Calculated properties

PBEsol+DMFT gives Ca_Sr in Sr₂FeAuO₆ [R3̄] (1 of 6 replaced) (remark: not the ground state) a highest long-lived on-site d-electron moment in the paramagnetic (PM) phase of 4.416 μ_B and a largest instantaneous d-shell magnetic moment of 4.484 μ_B.
PBEsol+DMFT predicts that La2FePd3As4 [C222] (remark: not the ground state) has a highest long-lived on-site d-electron moment in the paramagnetic (PM) phase of 2.078 μ_B and a largest instantaneous d-shell magnetic moment of 2.425 μ_B.
PBEsol+DMFT predicts that V_Br× in Ca₂MnBr₆ [P3̄1m] (supercell of 27 atoms) has a highest long-lived on-site d-electron moment in the paramagnetic (PM) phase of 4.880 μ_B and a largest instantaneous d-shell magnetic moment of 4.892 μ_B.
PBEsol+DMFT predicts that Bi substituting for Sb in La3Co3Sb [P63/m] (1 in 4) has a highest long-lived on-site d-electron moment in the paramagnetic (PM) phase of 0.629 μ_B and a largest instantaneous d-shell magnetic moment of 1.553 μ_B.